Computed values

crystal  space group  system  theory  remark  largest spin moment on one atom [μB]
wurtzite MnTe  P63mc  (11-20) surface, 6.6 Å film  DFT-r2SCAN  not the ground state  4.471